Zr30Nb6C35Cl (Cm), no spin; r²SCAN; volume: 12.9 A^3/atom
Ac3CoO6 (P21/c); r2SCAN+U; density ρ: 8.71 g/cc; formation energy ΔEcp relative to the most competing phases: 192 meV per atom
cubic LaY3O6 (Ia-3); PBEsol; E_form: -3.58 eV/atom
Y3O4Br (Cmcm); HSE06; calculated electronic band gap: 5.82 eV